First-principles data

Within r²SCAN+rVV10, a bilayer of α-In2Se3-type Ga2S3 (fourfold side up) on α-In2Se3-type Ga2S3 (fourfold side down) in AbBcA AbCcA stacking (anion positions in capital letters, lowest atomic plane first) (remark: not checked against measurements) is found to have an energy relative to AbBcA BcAaB stacking of 72.59 meV per unit cell and an interlayer separation measured between the facing planes of atoms of 3.794 Å.
a bilayer of α-In2Se3-type In2S3 (fourfold side up) on α-In2Se3-type In2S3 (fourfold side down) in AbBcA AbCcA stacking (anion positions in capital letters, lowest atomic plane first) was studied in r²SCAN+rVV10 (remark: not checked against measurements), where its energy relative to AbBcA BcAaB stacking equals 91.97 meV per unit cell and its interlayer separation measured between the facing planes of atoms equals 3.778 Å.
Within r²SCAN+rVV10, a bilayer of α-In2Se3-type Ga2Se3 (fourfold side up) on α-In2Se3-type Ga2Se3 (fourfold side down) in AbBcA CaBbC stacking (anion positions in capital letters, lowest atomic plane first) (remark: not checked against measurements) is found to have an energy relative to AbBcA BcAaB stacking of 7.90 meV per unit cell, an interlayer separation measured between the facing planes of atoms of 3.280 Å and a wavenumber of the rigid-layer breathing mode of 22.3 cm⁻¹.